When Ga_Al in B2 NiAl (space group Pm-3m) (3.12% Ga) is calculated with PBEsol, the density of states within about 0.4 eV of the Fermi level is 0.466 states/eV per atom.
We ran PBE+D3(BJ) on P_Se (site 1 of 3) in SnPtSSe3 (space group P3m1) (1 in 12) and found that its density of states within about 0.4 eV of the Fermi level is 0.232 states/eV per atom.